[DFT-PBE] zirconium titanium silicide Zr3Ti2Si3 [P6_3/mcm]: cell parameter a = 7.805 Å, cell length c = 5.334 Å
[DFT (LDA)] wurtzite AlAs [P6_3mc], zinc incorporated on the aluminum sublattice, dopant: Zn, 5.56%: cell parameter a = 3.971 Å, cell length c = 6.566 Å, mean distance between the dopant and its 4 nearest neighbours = 2.417 Å, change in cell volume per atom = -0.286 %
[DFT-PBEsol] magnesium zinc oxide MgZn4O5 [Cm], fluorine incorporated on the oxygen sublattice (site 1 of 5), substituted fraction x = 1/15: cell parameter a = 10.76 Å, unit-cell edge length b = 3.252 Å, cell length c = 7.941 Å, mean distance between the dopant and its 4 nearest neighbours = 2.173 Å, change in cell volume per atom = 1.966 %
[DFT-PBEsol] β-tin Si: cell parameter a = 4.774 Å, cell length c = 2.650 Å, density = 3.089 g/cm3, average nearest-neighbor distance = 2.477 Å, shortest interatomic distance = 2.477 Å [expt.: Si (diamond type, Fd-3m): density = 2.33 g/cm³]
[DFT-PBEsol] manganese selenide MnSe [R-3m]: cell parameter a = 3.752 Å, cell length c = 9.152 Å
[PBE+D3(BJ)] WTaS3Se [P3m1], As substituting for Se, 1 in 4: cell parameter a = 3.262 Å, cell length c = 12.10 Å, mean distance between the dopant and its 3 nearest neighbours = 2.565 Å, change in cell volume per atom = -0.409 %
[DFT-r2SCAN] tungsten ruthenium nitride WRuN [P4/nmm]: cell parameter a = 2.815 Å, cell length c = 8.706 Å, density = 14.39 g/cm3, average nearest-neighbor distance = 2.302 Å, shortest interatomic distance = 2.116 Å
[DFT-r2SCAN] Ca-Au-Cd compound CaAu2Cd [Fm-3m], lithium incorporated on the gold sublattice, substituted fraction x = 1/16: cell parameter a = 6.975 Å, mean distance between the dopant and its 8 nearest neighbours = 3.077 Å, change in cell volume per atom = 0.325 %